DFT results

At the transition-state theory on rev-vdW-DF2//r2SCAN+rVV10 level, the reaction O-[C6H15Si]* + MoCl5 → O-MoCl4* + [C6H15Si]Cl at a full inhibitor layer of (tert-butyl)(dimethylamino)dimethylsilane (bound by SiMe2(tBu)(NMe2) + H* → SiC6H15* + C2H7N; 2.1 per nm²) on amorphous SiO₂ with 4.1 OH/nm² (1.45 nm² cell, gas at 10 Pa) (remark: not checked against measurements; a higher saddle may lie on the way; one patch of a glass that a learned potential made; the slab has a lower form; with estimated vibrations) shows a log k (base 10, k in s⁻¹) for the surface reaction from the adsorbed state at 400 °C of -11.7. According to transition-state theory on optB88-vdW//r2SCAN+rVV10, the reaction [C2H3O2]* + Hf(NEtMe)4 → NEtMe* + [C2H3O2]Hf(NEtMe)3 (Hf(NEtMe)4 = tetrakis(ethylmethylamido)hafnium) at a full inhibitor layer of acetic acid (bound by AcOH + NH2* → C2H3O2* + NH3; 4.3 per nm²), less one molecule per cell, on amorphous Si3N4 with 4.3 NH2 and 4.3 NH per nm² (1.16 nm² cell, gas at 10 Pa) (remark: not checked against measurements; crowded by its periodic images; from a constrained structure, not a true saddle; its edge-sharing tetrahedra may be unusually reactive; one patch of a glass that a learned potential made; the slab has a lower form; with estimated vibrations) has a log k (base 10, k in s⁻¹) for the surface reaction from the adsorbed state at 250 °C of -7.5. According to transition-state theory on rev-vdW-DF2//r2SCAN+rVV10, the reaction HfCl4 → HfCl3* + Cl* at a full inhibitor layer of bis(dimethylamino)dimethylsilane (bound by SiMe2(NMe2)2 + H* → SiC4H12N* + C2H7N; 1.7 per nm²), less one molecule per cell, on amorphous HfO₂ with 6.7 OH/nm² (1.19 nm² cell, gas at 10 Pa) (remark: not checked against measurements; one patch of a glass that a learned potential made; with estimated vibrations) has a log k (base 10, k in s⁻¹) for the surface reaction from the adsorbed state at 250 °C of 8.0.